Simulation summary

We ran r²SCAN on Hf2Ti2C3N [R-3m] and found that its near-Fermi-level density of states (DOS, window half-width ≈ 0.4 eV) is 0.226 states/eV per atom.

We ran r²SCAN on Ag substituting for Mn in B2 MnPd [Pm-3m] (25% Ag) (remark: not the ground state) and found that its near-Fermi-level density of states (DOS, window half-width ≈ 0.4 eV) is 0.339 states/eV per atom, its spin polarization ratio near the Fermi energy is -25.18 %, its net spin magnetisation per cell is 14.21 μB and its largest local spin magnetic moment μ_spin is 4.346 μB.

We ran GGA-PBEsol on a neutral Au monovacancy (V_Au) (next to 3 Al, 3 Au and 3 Ga) in Au3GaAl2 [P2_1/m] (24-atom supercell) and found that its near-Fermi-level density of states (DOS, window half-width ≈ 0.4 eV) is 0.290 states/eV per atom.

We ran GGA-PBEsol on Ge on the In site (Ge_In) in Sc3InO2 [Pmmn] (1 of 4 replaced) and found that its near-Fermi-level density of states (DOS, window half-width ≈ 0.4 eV) is 0.417 states/eV per atom.

We ran r2SCAN+SOC on Nb4Mo8IrRh3 [Cm] and found that its near-Fermi-level density of states (DOS, window half-width ≈ 0.4 eV) is 1.021 states/eV per atom.

We ran r²SCAN on Mg on the Ge site (Mg_Ge) in full-Heusler MnCo2Ge (1 of 8 replaced) and found that its near-Fermi-level density of states (DOS, window half-width ≈ 0.4 eV) is 0.420 states/eV per atom, its spin polarization ratio near the Fermi energy is 53.31 %, its net spin magnetisation per cell is 38.31 μB and its largest local spin magnetic moment μ_spin is 3.195 μB.

When TaNbAu [P4/nmm] is calculated with AM05, the near-Fermi-level density of states (DOS, window half-width ≈ 0.4 eV) is 0.720 states/eV per atom.

We ran WC on Cd substituting for Zn in Ca2ZnGa4Al3 [P-4m2] (1 in 4) and found that its near-Fermi-level density of states (DOS, window half-width ≈ 0.4 eV) is 0.223 states/eV per atom.

We ran HSEsol on Zn on the Al site (Zn_Al) (site 1 of 3) in AgAl [P3m1] (x_Zn = 16.7%) and found that its near-Fermi-level density of states (DOS, window half-width ≈ 0.4 eV) is 0.248 states/eV per atom.

We ran vdW-DF2 on Au on the Cu site (Au_Cu) (site 2 of 3) in AgCu7 [Fmmm] (1 of 28 replaced) and found that its near-Fermi-level density of states (DOS, window half-width ≈ 0.4 eV) is 0.283 states/eV per atom.

We ran GGA-PBEsol on CrIr [P-6m2] and found that its near-Fermi-level density of states (DOS, window half-width ≈ 0.4 eV) is 0.922 states/eV per atom.

When Bi on the Ge site (Bi_Ge) in TaGe2 [P3_212] (1 of 18 replaced) is calculated with optB86b-vdW, the near-Fermi-level density of states (DOS, window half-width ≈ 0.4 eV) is 0.330 states/eV per atom.